First-principles data

We ran r²SCAN on MoO3 (space group Pc, no. 7) and found that its mean Bader basin volume (Mo) is 9.0 Å³ and its mean Bader basin volume (O) is 14.8 Å³.
We ran r²SCAN on CaYAl3O7 (space group Cmm2, no. 35) and found that its mean Bader basin volume (Ca) is 12.5 Å³, its mean Bader basin volume (Y) is 13.0 Å³, its mean Bader basin volume (Al) is 3.4 Å³ and its mean Bader basin volume (O) is 16.2 Å³.
We ran r²SCAN on La2PtSn (space group Amm2, no. 38) and found that its mean Bader basin volume (La) is 24.4 Å³, its mean Bader basin volume (Pt) is 33.2 Å³ and its mean Bader basin volume (Sn) is 33.8 Å³.
We ran r²SCAN on Pd6GaSn (space group P4/mmm) and found that its mean Bader basin volume (Pd) is 15.9 Å³, its mean Bader basin volume (Ga) is 12.1 Å³ and its mean Bader basin volume (Sn) is 15.3 Å³.